1. rhombohedral RbYO2 [R-3m]: DD-RSH-CAM with spin-orbit coupling theoretical DD-RSH-CAM minimum direct gap minus fundamental gap 0.18 eV
2. half-Heusler ScPdBi(100) surface: r²SCAN surface energy σ 1.09 J/m²
3. Ni2InGaO5 [Cmcm]: r2SCAN+U maximum on-site magnetic moment 1.68 μB, spontaneous magnetization 0.00 T, magnetic energy difference ΔE = E_other − EFM (lowest-energy other order) -7 meV per magnetic atom
4. rhombohedral BaSiF6 [R-3m]: HSE theoretical smallest direct gap 10.30 eV
5. tetragonal CrCoIrPdPtZn3 [P-4m2]: r²SCAN D_calc 12.28 g/cm³, decomposition energy ΔEd (compound minus competing phases) 84 meV atom⁻¹, atomisation energy per atom 4.01 eV atom⁻¹, density of states at the Fermi energy 0.35 per eV per atom
6. cubic Ti3MnFe2N [F-43m]: r²SCAN B0 164 GPa
7. orthorhombic YCoSi2(013) surface [Immm], no spin: r²SCAN surface energy σ 1.63 J/m²
8. orthorhombic ScWGe2 [Pnma]: r²SCAN net magnetization 0.00 μB/atom
9. SrMnO2 [Cmc21]: r²SCAN D_calc 4.99 g/cm³, decomposition energy ΔEd (compound minus competing phases) 96 meV atom⁻¹, atomisation energy per atom 5.07 eV atom⁻¹
10. trigonal Ag3GaSiO5 [P3]: r²SCAN D_calc 4.27 g/cm³, decomposition energy ΔEd (compound minus competing phases) 178 meV atom⁻¹, atomisation energy per atom 4.38 eV atom⁻¹
11. CuMoO4-III: r2SCAN+U net magnetization 0.00 μB/atom
12. monoclinic CuZrO3 [P21]: r²SCAN maximum on-site magnetic moment 0.58 μB, spontaneous magnetization 0.00 T, magnetic energy difference ΔE = E_other − EFM (lowest-energy other order) -60 meV per magnetic atom
13. trigonal MnCoGa [P-3m1]: r²SCAN maximum on-site magnetic moment 3.54 μB, spontaneous magnetization 0.00 T, Fermi-level spin polarization magnitude 0.00 %, magnetic energy difference ΔE = E_other − EFM (lowest-energy other order) -25 meV per magnetic atom
14. tetragonal Mn3Ni14Be8Si3 [P4/nmm]: r²SCAN atomic volume 9.9 A^3/atom
15. trigonal Li3O [P-3m1]: r²SCAN atomic volume 11.3 A^3/atom
16. orthorhombic Sc3Pt4In [Pmma]: r²SCAN heat of formation -1.16 eV atom⁻¹
17. monoclinic ClF [P21/c]: rev-vdW-DF2 theoretical electronic band gap 1.88 eV
18. triclinic VMoCoAgZnSi [P1]: r²SCAN atomic volume 13.4 A^3/atom
19. tetragonal Ti2MnIn [P4/mmm]: r²SCAN maximum on-site magnetic moment 2.57 μB, spontaneous magnetization 0.00 T, Fermi-level spin polarization magnitude 0.00 %, magnetic energy difference ΔE = E_other − EFM (lowest-energy other order) -5 meV per magnetic atom
20. monoclinic CuSn2O3 [P21/c]: r2SCAN+rVV10 D_calc 7.07 g/cm³, decomposition energy ΔEd (compound minus competing phases) 60 meV atom⁻¹, atomisation energy per atom 4.68 eV atom⁻¹, density of states at the Fermi energy 0.10 per eV per atom
21. orthorhombic TaOsSi [Pnma]: r²SCAN heat of formation -0.61 eV atom⁻¹
22. orthorhombic Al2SiO5 [Pmmn]: r2SCAN, Reuss's bound at 300 K r2SCAN Reuss-averaged bulk modulus at 300 K 163.4 GPa [experimental value: Al2SiO5 (sillimanite, Pnma): bulk modulus = 170.8 GPa (298 K, adiabatic, Voigt-Reuss-Hill average)]
23. orthorhombic Mg2(BO3)(OH) [Pna21], (201) facet: r2SCAN+rVV10 surface energy σ 1.31 J/m²
24. orthorhombic CaCu3O4 [Cmmm]: r2SCAN+U+rVV10 heat of formation -1.38 eV atom⁻¹
25. Y2VTe5 [R-3m]: r2SCAN+rVV10 D_calc 5.70 g/cm³, decomposition energy ΔEd (compound minus competing phases) 166 meV atom⁻¹, atomisation energy per atom 4.36 eV atom⁻¹, density of states at the Fermi energy 0.27 per eV per atom
26. tetragonal Y3SiH4(103) surface [P4/mmm]: r²SCAN WF 3.14 eV
27. tetragonal MnNbO4 [I41md]: a study of an altermagnet's splitting in HSE06 (with r2SCAN+U's k-mesh correction) (remark: from a coarse k-mesh) average altermagnetic splitting ⟨ΔE⟩ from HSE06 0.101 eV
28. monoclinic RuSiO3 [C2/c], no spin: r²SCAN D_calc 5.60 g/cm³, atomisation energy per atom 5.66 eV atom⁻¹
29. hexagonal Sr3MnSbF5 [P63mc]: r2SCAN+U rigidity modulus 28 GPa, Young modulus 72 GPa
30. orthorhombic Rb6NiPd2Cr6Te12 [Fmmm]: r2SCAN+rVV10 maximum on-site magnetic moment 3.53 μB, spontaneous magnetization 0.00 T, magnetic energy difference ΔE = E_other − EFM (lowest-energy other order) -62 meV per magnetic atom
31. YAuF6 [C2/m]: r2SCAN+rVV10 atomic volume 13.5 A^3/atom
32. trigonal CoIn2Te4 [P3m1]: HSE theoretical electronic band gap 0.83 eV